First-principles data

Within DFT-r2SCAN, YAgAl3 (space group I4mm, no. 107) is found to have an enthalpy of formation of -0.40 eV/atom. Within r2SCAN+rVV10, C16H14BrCuN2O (space group P-1, no. 2) is found to have a magnitude of the O quadrupole coupling constant of 7.91 MHz, a highest-frequency O NQR line of 2.33 MHz, a principal EFG component Vzz at the Br site of 23.4 ×10²¹ V/m², an EFG asymmetry parameter η at the Br site of 0.55, a magnitude of the Br quadrupole coupling constant of 175 MHz and a highest-frequency Br NQR line of 91.8 MHz.